r2SCAN+rVV10 predicts that V₃Te₄Se₂ in C2/m has a N(E_F) of 0.35 per eV per atom. r2SCAN predicts that Mg₂TiTa₂N₆ in C2/m has an E_form of -1.31 eV/atom. r2SCAN gives Ca₄NiZn in C2/c an on-site magnetic moment m_Ni of 0.26 Bohr magnetons and an on-site magnetic moment m_Zn of 0.04 Bohr magnetons. HSE06 predicts that GeAs₂Te₄ in Pnma has a calculated bandgap energy of 0.87 eV. r2SCAN+U gives CuZnRhO₄ in Imma an occupation n_2p per O atom of 5.0 and an E_F-referenced center of mass of the occupied O 2p partial DOS of -4.15 eV. r2SCAN shifted to the HSE06 gap gives Mg₃TiO₂(BO₃)₂ in Pmc2₁ a refractive index at 589 nm for light polarized along a of 1.83, an index of refraction along b at a wavelength of 589 nm of 1.90 and a refractive index along the c axis at 589 nm of 1.80. Measurements on Mg3TiO2(BO3)2 (warwickite, Pnma) find a refractive index of 1.806 (at 589 nm, least principal value) and a refractive index of 1.83 (at 589 nm, greatest principal value). r2SCAN gives MgTaF₆ in P1̄ an E_form of -3.48 eV/atom. r2SCAN+U+rVV10 gives V3Br8 in R-3m a V–Br nearest-neighbor distance of 2.55 angstrom.